Crystal & Space group & System & Functional & Remark & Result \\
\hline
ordered BeS$_{0.5}$Se$_{0.5}$ & I-42d & -3% biaxial strain in the (100) plane, other dimensions held & GLLB-SC & - & harmonic mean of the directional hole effective masses 0.447 mₑ \\
GeO$_2$ (germanium(IV) oxide) & P2$_1$ & - & PBEsol & doubtful & harmonic mean of the directional hole effective masses 4.192 mₑ \\
C$_{10}$H$_4$Br$_2$N$_4$S$_4$ & P2$_1$/c & - & rVV10 & - & harmonic mean of the directional hole effective masses 1.170 mₑ \\
Rb$_2$CdGeSe$_4$ & I-4 & +4.5% shear strain between [100] and [001] & PBEsol & - & harmonic mean of the directional hole effective masses 0.641 mₑ; E$_{strained}$ − E$_{unstrained}$ 1.756 meV/atom; τ 0.398 GPa \\
RbNa$_2$VO$_4$ & I-42m & - & HSE06 & doubtful & harmonic mean of the directional hole effective masses 3.536 mₑ \\
In$_3$Al$_3$P$_2$As$_4$ & P3m1 & - & vdW-DF3-opt1 & - & harmonic mean of the directional hole effective masses 0.126 mₑ \\
Cs$_3$SO$_4$Br & P-43m & - & PBEsol & doubtful & harmonic mean of the directional hole effective masses 6.294 mₑ \\
BeCuGaSe$_3$ & Cc & -1% biaxial strain in the (001) plane & GLLB-SC & doubtful & harmonic mean of the directional hole effective masses 0.374 mₑ \\
AlGa3S4Cl4 & Cm & - & EV93 & doubtful & harmonic mean of the directional hole effective masses 2.107 mₑ \\
CsAuS$_2$O$_8$ & P-1 & - & AK13 & doubtful & harmonic mean of the directional hole effective masses 3.740 mₑ \\
ordered TlBr$_{0.8}$I$_{0.2}$ & C2/m & - & PBEsol & doubtful & harmonic mean of the directional hole effective masses 0.355 mₑ \\
In$_4$Hf$_2$SnO$_{12}$ & P1 & - & PBEsol & doubtful & harmonic mean of the directional hole effective masses 2.611 mₑ \\